Formula & Space group & System & Functional & Remark & Result \\
\hline
α-Al2O3 & - & substitutional carbon on the aluminum site (C_{Al}), charge +3, spin 1, about C1 symmetry, nucleus: O with 3 Al at 1.88 to 2.00 Å, with the most spin, mean of 2 alike & r2SCAN on HSE06 geometries & - & ¹⁷O CQ -10.1 MHz; site spin magnetisation (Voronoi-cell integration) 0.664 electrons \\
amorphous InGaZnO4 of low density (4.75 g/cm³) & - & 96 O atoms, defect-free, quenched sample 1 & LAK on r2SCAN geometries & such values missed their lab check; a learned potential made the glass & all-site mean magnitude of C_Q (e²qQ/h) for ¹⁷O 3.96 MHz; mean oxygen-17 quadrupolar coupling magnitude C_Q for the 71 atoms with 3 metal nearest neighbours 4.41 MHz; mean oxygen-17 quadrupolar coupling magnitude C_Q for the 25 atoms with 4 metal nearest neighbours 2.67 MHz \\
Zr-doped SrTiO3 perovskite (1 Zr replacing Ti per 4 f.u.) & - & (111) film at -2% biaxial strain, space group P1, pseudocubic axes a ≤ b ≤ c, single domain at 0 K and fixed strain & DFT (PBEsol) & the same calculation in r2SCAN+rVV10 missed its lab check; a very soft mode makes the permittivity uncertain normal to the film; for one orientation of the dopants; the cell is polar, so this may be a frozen ferroelectric's response; omits the quantum motion that keeps real SrTiO3 non-polar & lowest principal static dielectric constant 54.1; principal static dielectric constant ε2 (ε1 ≤ ε2 ≤ ε3) 189; maximum principal static relative permittivity 472 \\
Be–Mg pair (neutral atoms, isolated) & - & lowest-energy electronic solution found & scalar-relativistic r2SCAN & - & ε_HOMO(R = 0.25 Å) -6.33 eV; ε_HOMO(R = 0.3 Å) -6.57 eV; ε_HOMO(R = 0.35 Å) -4.74 eV; ε_HOMO(R = 0.4 Å) -4.50 eV; ε_HOMO(R = 0.45 Å) -4.54 eV; ε_HOMO(R = 0.5 Å) -4.57 eV \\
GaCl3 on the unhydroxylated clean wz-ZnO(10-10) surface & - & molecular adsorption, coverage 0.75 nm⁻² & HSE06-D3//r2SCAN+rVV10 & not checked against measurements; counts from the monomer, though the vapour can be largely dimers & adsorbate binding energy Eb (more negative = stronger binding) -3.15 eV \\
F-covered monoclinic HfO2(-111), 18.3 F atoms/nm² & - & ligand transfer F* + NbCl5 → Cl* + NbFCl4, which hands Cl to a top Hf atom (originally bonded to 5 F and 3 O), 1.31 nm² surface cell & r2SCAN+rVV10 & the product has a lower form; the starting site has a lower form; the surface is metastable, as it has a lower form & zero-point correction to ΔEr, non-interacting reactants to non-interacting products -0.01 eV \\
fluorine-on-oxygen substitutional defect in amorphous indium-gallium-zinc oxide (In:Ga:Zn molar ratio of 1:3:6) & - & EF = EC, with ½F2 and ½O2 as reference states & DFT (r2SCAN) & a learned potential made the glass; not checked against measurements & site-to-site standard deviation of the formation energy in charge state +1 0.25 eV \\
tetragonal (P42/nmc) HfO2:Gd with Gd at a cation-site fraction of 6.25% and compensating V_O at an O-site fraction of 1.56% & - & polar-phase (001) in-plane lattice, ε∥ = 0%, this phase in its lowest-energy epitaxial orientation, single quasirandom Hf30Gd2O63 supercell & r2SCAN+rVV10 & the tetragonal cell is distorted, and is tetragonal only on average & volume per cation 33.64 Å³; mean biaxial stress (tension positive) 0.4 GPa \\
quartz (SiO2) & P3221 & gallium–nitrogen complex (Ga_{Si}–N_{O}), charge 0, spin 1, about C1 symmetry, nucleus: O with 2 Si at 1.59 to 1.62 Å, 2.63 Å from the atom with the most spin & DD-PBE0 on HSE06 geometries & - & isotropic ¹⁷O HFCC -8.42 MHz; anisotropic ¹⁷O hyperfine coupling constant b (A∥ = a + 2b) -2.30 MHz; ¹⁷O CQ -5.28 MHz; site spin magnetisation (Voronoi-cell integration) 0.027 electrons \\
Ir & Fm-3m & freestanding 0.68-nm-thick (110)-oriented thin film, slab of 5 atomic layers, ordered F adlayer (9.5 atoms/nm²) on the top surface, 300 K, transport along [1-10] & DFT (r2SCAN) & not checked against measurements; magnetic here, unlike the bulk, perhaps spuriously; functionals differ widely on its moments & Sharvin conductance per unit width 10.9 G₀/nm; area-specific ballistic conductance G_bal/A 1.24 ×10¹⁵ S/m²; bulk-normalized ballistic conductance per area 0.620; conductivity normalised by its bulk value at the same constant τ 0.444; ratio of majority-spin to total ballistic conductance 51 %; ballistic conductance normalised by that of the bare film for the same transport direction 0.848 \\
the gas-phase ion-pair formation e⁻ + BF(OH2) → B(OH2)⁺ + F⁻ + e⁻ & - & - & r2SCAN-D4//ωB97X-D3(BJ) & not checked against measurements; the neutral has a lower form & thermochemical onset at 0 K 10.63 eV \\
gaseous YI2(OH)⁻ & - & doublet, anion of: hydroxodiiodoyttrium & ωB97X-D3(BJ) & - & ZPVE 0.349 eV; lowest harmonic vibrational frequency 31 cm⁻¹; highest harmonic vibrational frequency 4028 cm⁻¹ \\
precursor complex for the gas-phase CuI + SiH2 → Cu(SiH2I) insertion & - & singlet spin state & r2SCAN-D4//ωB97X-D3(BJ) & not checked against measurements & relative enthalpy at 298 K (vs. separated reactants) -223.7 kJ/mol \\
H-covered Ge(001)-2×1, with one C atom as the first atom's partner in its dimer & - & reaction H* + H* → H2(g) (recombinative desorption) at neighbouring atoms of two dimers in one row (Ge-H and Ge-H), 2.56 nm² surface cell & HSE06-D3(BJ)//r2SCAN+rVV10 with a ωB97M-V cluster correction & not checked against measurements & reaction energy ΔEr to the isolated products 1.78 eV; energy of reaction to the adsorbed products (desorption not included) 1.69 eV; product desorption energy 0.08 eV \\
interface-adjacent H interstitial in the Al2O3/GaN(0001) heterostructure & - & 2.5 Å inside GaN from interface 1, where its (0001) Ga face meets Al2O3, bonds to 1 N in charge state +1 and to 2 Ga in charge state -1 & hybrid DFT (HSE06) & one site in one model; its depth differs with its charge; this method missed its lab check & E(+1/-1) − EV, with EV of GaN 3.05 eV; depth of the (+1/-1) level below the GaN conduction band minimum 0.16 eV; Et − Ev (+1/-1), a-Al2O3 3.45 eV; energy from the +1/-1 transition level up to the amorphous Al2O3 CBM 1.99 eV \\
Si(001)-(2×1):Cl surface (termination intact outside the sites involved) & - & band of the Si-H stretch of SiH bonded to three Si (one mode per cell) at the reacting site after the step H2Se(g) → SeH* + H* (at the two atoms of one dimer (bare Si and bare Si)), cell area 2.4 nm² & rev-vdW-DF2 & the product may have lower forms & harmonic vibrational frequency 2112 cm⁻¹ \\
Rh(CH3)(CO)2 adsorbed on Al/Rh-terminated RhAl(110) & - & - & RPBE//rev-vdW-DF2 & the same calculation in rev-vdW-DF2 missed its lab check & formation energy ΔEf with respect to solid rhodium and gaseous CH4, H2O and H2 4.15 eV \\
elementary step N2H4* + F* → NH2NH* + HF* on Mo(111) & - & - & harmonic transition-state theory on r2SCAN+rVV10//rev-vdW-DF2 & the same calculation in rev-vdW-DF2 missed its lab check on barriers & lg(k_rev/s⁻¹) at 300 °C, site-normalised, unit coverages 10.4 \\
bare W(110) & - & HfCl4 adsorbed on a full inhibitor layer of trichloro(propyl)silane (bound by Si(nPr)Cl3 → SiC3H7* + 3 Cl*; 1.3 per nm²), less one molecule per cell,, 1.48 nm² cell & transition-state theory on rev-vdW-DF2//r2SCAN+rVV10 & not checked against measurements; with estimated vibrations & Arrhenius activation energy of molecular desorption at 250 °C 2.67 eV; log10(k_des/s⁻¹) for molecular desorption at 150 °C -13.5; log10(k_des/s⁻¹) for molecular desorption at 250 °C -7.4; log10(k_des/s⁻¹) for molecular desorption at 350 °C -3.3 \\
amorphous indium gallium oxide (In:Ga = 3:1 in atomic ratio) with interstitial hydrogen & - & independent structural model 8 with 180 atoms & HISS & a learned potential made the glass; the activation energy is too high, to judge by measurements & long-range migration barrier from the lowest-energy site, charge state +1 1.57 eV \\
gas-phase dissociation Sn(tBu) → Sn + tBu & - & - & PBE0-D3(BJ)//ωB97X-D3(BJ) & not checked against measurements; an atom's spin-orbit lowering may be too small & energy required to break the bond at T = 0 K 1.68 eV \\
reaction Ti(CH3)2Cp2* + H* → Ti(CH3)Cp2* + CH4* on Si-terminated C54-TiSi2(111) & - & - & r2SCAN+rVV10//rev-vdW-DF2 & the same calculation in rev-vdW-DF2 missed its lab check & energy barrier measured from the isolated adsorbed reactants 0.97 eV \\
unsupported slab model of β-Ga2O3(010) built from 9 cation layers of the C2/m crystal & - & indexed with a = 12.2 Å, b = 3.0 Å, c = 5.8 Å, no adsorbates & r2SCAN+rVV10 & not checked against measurements; the k-mesh can miss a band edge & E_vac − E_CBM(bulk) averaged over both faces 4.75 eV \\
reaction H2* + F* → HF* + H* on Al-terminated γ-TiAl(110) & - & - & RPBE//rev-vdW-DF2 & not checked against measurements & reaction energy E_rxn, non-interacting separate adsorbates 0.63 eV \\